{"compound": "Cd₂Bi", "space_group": "P6/mmm, hexagonal", "method": "DFT-PBE", "E_form [eV/atom]": 0.1}